Calculations on antiperovskite Ti$_{3}$InN with r²SCAN yield a logarithmic volume derivative of the magnetic moment of 4.19 and a K of 153 GPa.